r2SCAN+rVV10 run on Sr3Sc2O6 in R-3c finished: density = 4.81 g/cc, energy relative to competing phases = 26 meV per atom, energy of cohesion = 6.29 eV per atom